First-principles data

We ran PBEsol (partly with r²SCAN force constants) + T-matrix and Boltzmann transport on a Nb_Ga center in beta-gallia (octahedral Ga site, charge state +1, 1 unpaired electron, no free-carrier scattering, 1×10²⁰ cm⁻³, axes b < c < a) (remark: the same calculation in r2SCAN missed its lab check on dopants that give free carriers; the defect's scattering is probably a little low; leaves out scattering by the defect's spin or reorientation) and found that its a-axis phonon thermal conductivity at 300 K is 11.8 W m-1 K-1, its phonon thermal conductivity in the b direction at 300 K is 19.3 W m-1 K-1 and its phonon thermal conductivity normal to the (001) plane at 300 K is 15.4 W m-1 K-1.

We ran PBEsol (partly with r²SCAN force constants) + T-matrix and Boltzmann transport on an Al_i center in 4H-carborundum in No. 186 (4H polytype, +1 charge state, defect concentration 1×10²⁰ cm⁻³, free-carrier scattering neglected, directionally averaged) (remark: the same calculation in r2SCAN missed its lab check on dopants that give free carriers; the defect's scattering is probably a little low; from a small supercell, whose images affect the defect strongly) and found that its κ_lat at 300 K with boundary scattering (L = 20 nm) is 22.0 W m-1 K-1, its κ_lat at 300 K with boundary scattering (L = 100 nm) is 44.0 W m-1 K-1 and its κ_lat at 300 K with boundary scattering (L = 1000 nm) is 80.7 W m-1 K-1.

We ran HSE06 (partly with r²SCAN force constants) + T-matrix and Boltzmann transport on a Cl_i center in cubic boron monophosphide (q = +1, defect density 1×10²⁰ cm⁻³, without phonon-carrier scattering) (remark: the same calculation in r2SCAN missed its lab check on dopants that give free carriers; from a small supercell, whose images affect the defect strongly) and found that its LTC at 300 K with the defect modelled as massless and altering only the interatomic force constants is 267 W m-1 K-1.

When a Be_C center in carbon in No. 227 (charge state +1, 3 unpaired electrons, free-carrier scattering neglected, defect concentration 1 × 10²⁰ cm⁻³) is calculated with HSE06 (partly with r²SCAN force constants) + T-matrix and Boltzmann transport (remark: the same calculation in r2SCAN missed its lab check on dopants that give free carriers; leaves out scattering by the defect's spin or reorientation; from a small supercell, whose images affect the defect strongly), the lattice thermal conductivity at 300 K with defect scattering from the mass difference only is 2430 W m-1 K-1 and the LTC at 300 K with the defect modelled solely by changes in interatomic force constants is 948 W m-1 K-1.

We ran HSE06 (partly with r²SCAN force constants) + T-matrix and Boltzmann transport on a Si_O center in bixbyite indium sesquioxide in No. 206 (net charge +4, off-centre Si in the optimised geometry, akin to an interstitial with an adjacent vacancy, scattering by mobile carriers omitted) (remark: the same calculation in r2SCAN missed its lab check on dopants that give free carriers; the defect's scattering is probably a little low) and found that its phononic thermal conductivity at 300 K with 1 × 10¹⁷ defects per cubic centimeter is 12.7 W m-1 K-1, its lattice component of the thermal conductivity at 300 K with 1 × 10¹⁸ defects per cm³ is 12.5 W m-1 K-1, its κph (T = 300 K, n_def = 1 × 10¹⁹ cm⁻³) is 10.8 W m-1 K-1 and its 300 K lattice thermal conductivity at a defect density of 1E20 cm-3 is 6.43 W m-1 K-1.

When a Zn_i center in zinc blende gallium(III) antimonide in No. 216 (charge state q = 0) is calculated with PBEsol (partly with r²SCAN force constants) + T-matrix and Boltzmann transport (remark: the same calculation in r2SCAN missed its lab check; from a small supercell, whose images affect the defect strongly; the host's gap nearly or wholly closes in this functional), the phononic thermal conductivity at 300 K with 1 × 10¹⁷ defects per cubic centimeter is 29.9 W m-1 K-1, the lattice component of the thermal conductivity at 300 K with 1 × 10¹⁸ defects per cm³ is 29.1 W m-1 K-1, the κph (T = 300 K, n_def = 1 × 10¹⁹ cm⁻³) is 24.5 W m-1 K-1, the 300 K lattice thermal conductivity at a defect density of 1E20 cm-3 is 14.8 W m-1 K-1 and the κL at 300 K with 1 × 10²¹ defects/cm³ is 6.77 W m-1 K-1.

When a W_Ga center in zinc blende gallium(III) arsenide (charge 0, 1 unpaired e⁻, defect conc. 1E20/cm³) is calculated with r²SCAN + T-matrix and Boltzmann transport (remark: this method missed its lab check; leaves out scattering by the defect's spin or reorientation; rough, as the forces aren't linear in the displacement; the force constants are rough; sensitive to a small gap between the defect's levels), the lattice thermal conductivity at 300 K with defect scattering from the mass difference only is 26.8 W m-1 K-1 and the LTC at 300 K with the defect modelled solely by changes in interatomic force constants is 30.9 W m-1 K-1.

We ran HSE06 (partly with r²SCAN force constants) + T-matrix and Boltzmann transport on a Sr_Ga center in IGZO in No. 160 (ordered structure, charge state -1, phonon-carrier scattering neglected, directionally averaged) (remark: the same calculation in r2SCAN missed its lab check on dopants that give free carriers; the defect's scattering is probably a little low; the real, disordered material conducts heat much less well) and found that its phononic thermal conductivity at 300 K with 1 × 10¹⁷ defects per cubic centimeter is 24.6 W m-1 K-1, its lattice component of the thermal conductivity at 300 K with 1 × 10¹⁸ defects per cm³ is 24.5 W m-1 K-1, its κph (T = 300 K, n_def = 1 × 10¹⁹ cm⁻³) is 23.4 W m-1 K-1, its 300 K lattice thermal conductivity at a defect density of 1E20 cm-3 is 19.1 W m-1 K-1 and its κL at 300 K with 1 × 10²¹ defects/cm³ is 11.3 W m-1 K-1.